Computed values

According to PBEsol ΔSCF on r2SCAN+rVV10 geometries, a surface Hf atom (bonded to 6 O, and to Cl of the adsorbate; 1.3 Å below the adsorbate-free surface's top heavy atom; one of 3 alike) beside the adsorbed product of the step TiCl3* → TiCl2* + Cl* (earlier: TiCl4 dissociates at its bond to Cl) on clean m-HfO2(-111) (surface concentration Γ = 0.76 nm⁻²) (remark: its lab check passed, but had no case like this; the product may have lower forms; less sure for a transition metal in a compound) has a XPS chemical shift of Hf 4f7/2 from the substrate component of 0.25 eV.